Simulation summary

GGA-PBEsol predicts that a neutral bismuth vacancy (V_Bi) in NaCl-type yttrium bismuthide (32-atom cell, Y-rich) has an energy of formation of 1.0 eV. GGA-PBEsol predicts that a neutral Si vacancy in HfTaSi2 in R-3m (28-atom cell, from the pure elements) has an energy of formation of 1.8 eV. LDA predicts that a neutral nitrogen interstitial (N_i) in B1 hafnium nitride (32-atom cell, Hf-rich) has an energy of formation of 7.3 eV. PET-OMat-S (machine-learned potential) gives neutral phosphorus on the hafnium site (P_Hf) in TiP-type hafnium phosphide in P6_3/mmc (32-atom cell, Hf-rich) an energy of formation of 6.4 eV. r2SCAN+rVV10 predicts that a neutral tellurium vacancy (V_Te) (site 4 of 5) in AuSb2GaTe5 in P3m1 (36-atom cell, from the pure elements) (remark: doubtful: it includes the strain energy of another functional's geometry) has an energy of formation of 1.6 eV. GGA-PBE predicts that a neutral oxygen interstitial defect (O_i) in Cs4TiGeCl12 in R-3m (36-atom cell, from the pure elements) has an energy of formation of 0.3 eV. LDA gives a neutral tellurium vacancy (V_Te) (next to 2 Cd and 2 Zn) in CdZn2STe2 in Cm (36-atom cell, from the pure elements) (remark: doubtful: it includes the strain energy of another functional's geometry) an energy of formation of 2.6 eV. PET-OMat-S+D3(BJ) (machine-learned potential) gives a neutral tellurium vacancy (V_Te) (site 1 of 6) in BiSbTe2 in P3m1 (36-atom cell, from the pure elements) an energy of formation of 1.5 eV. r²SCAN gives a neutral oxygen interstitial defect (O_i) in LaIrSi3 in I4mm (25-atom cell, from the pure elements) (remark: doubtful: it includes the strain energy of another functional's geometry) an energy of formation of -2.9 eV. RPBE gives a neutral fluorine interstitial defect (F_i) in MgZnO2 in P-6m2 (32-atom cell, from the pure elements) (remark: doubtful: it includes the strain energy of another functional's geometry) an energy of formation of 0.1 eV. r²SCAN predicts that a neutral lithium interstitial defect (Li_i) in Na7Al3O8 in P-1 (36-atom cell, from the pure elements) has an energy of formation of 1.4 eV. GGA-PBEsol gives a neutral nitrogen interstitial (N_i) in HfTi3N4 in R-3m (32-atom cell, from the pure elements) an energy of formation of 4.3 eV. RPBE gives a neutral Cd-on-Mg antisite in MgCd2ZnO4 in P3m1 (32-atom cell, from the pure elements) (remark: doubtful: it includes the strain energy of another functional's geometry) an energy of formation of 3.5 eV. GGA-PBE gives neutral magnesium on the zinc site (Mg_Zn) in Mg2ZnO3 in P-3m1 (under +1.2% of biaxial strain in the (0001) plane ({111} on the underlying cubic axes), 24-atom cell, from the pure elements) an energy of formation of -2.9 eV. GGA-PBEsol gives a neutral nitrogen interstitial defect (N_i) in ThPt2Si2 in Immm (under -1.2% of biaxial strain in the (100) plane, 25-atom cell, from the pure elements) an energy of formation of 0.8 eV. GGA-PBEsol gives a neutral carbon vacancy (V_C) in ThAl4C4 in I4/m (27-atom cell, from the pure elements) an energy of formation of 1.0 eV. GGA-PBEsol predicts that a neutral boron vacancy (V_B) in barium hexaboride (BaB6) in R-3m (under +3% of biaxial strain in the (111) plane, 28-atom cell, Ba-rich) has an energy of formation of 4.0 eV. MS2 predicts that a neutral gold vacancy (V_Au) in AuBeSb in Cmc2_1 (24-atom cell, from the pure elements) (remark: doubtful: it includes the strain energy of another functional's geometry) has an energy of formation of 0.2 eV. r2SCAN+rVV10 gives neutral germanium on the silicon site (Ge_Si) in HfGeSi4N8 in I-4 (28-atom cell, from the pure elements) (remark: doubtful: it includes the strain energy of another functional's geometry) an energy of formation of 2.5 eV. GGA-PBE gives a neutral tellurium vacancy (V_Te) (next to 3 Cd and 1 Hg) in CdHgTe2 in P3m1 (36-atom cell, from the pure elements) an energy of formation of 1.6 eV. RPBE gives a neutral oxygen vacancy (V_O) (next to 1 Hf and 1 Zr) in Hf3ZrO8 in I-42m (24-atom cell, from the pure elements) (remark: doubtful: it includes the strain energy of another functional's geometry) an energy of formation of 5.7 eV. r²SCAN gives a neutral calcium vacancy (V_Ca) in barium calcium tungstate (Ba2CaWO6) in I4/m (40-atom cell, from the pure elements) an energy of formation of 10.1 eV. GGA-PBE predicts that neutral indium on the arsenic site (In_As) in indium arsenide (InAs) (32-atom cell, As-rich) has an energy of formation of 2.6 eV. WC gives a neutral silicon vacancy (V_Si) (site 1 of 2) in Sn2Si3Ge5 in Cm (30-atom cell, from the pure elements) (remark: doubtful: it includes the strain energy of another functional's geometry) an energy of formation of 2.1 eV.